Computed values

Q: What does ωB97M-V/SMD//B3LYP-D4 with no outer waters give for the neutral complex [Zn(SO$_4$)(H$_2$O)$_5$] in water (octahedral, singlet, ligand bound by 1 sulfuryl O; ligand, in any protonation state: sulfate)?
A: The Wiberg bond order from Zn to the ligand's sulfuryl O is 0.14, the minimum zinc–water Wiberg bond index is 0.10 and the Zn–H₂O Wiberg bond order (highest value) is 0.11.